Within RPBE on rescaled r2SCAN geometries, a free-standing 1.12 nm thick (110) film of W in Im-3m (5 atomic layers) is found to have a density of states at the Fermi level of 0.743 states/(eV atom).

the H + Br system (two neutral atoms in free space) (lowest-energy state found, with respect to the isolated atoms) was studied in scalar-relativistic PBE0 (remark: not checked against measurements), where its interatomic potential at 0.05 Å equals 6785.6 eV, its interatomic potential at 0.07 Å equals 4251.8 eV, its interatomic potential at 0.1 Å equals 2494.9 eV, its interatomic potential at 0.125 Å equals 1740.7 eV, its interatomic potential at 0.15 Å equals 1267.2 eV and its interatomic potential at 0.2 Å equals 725.3 eV.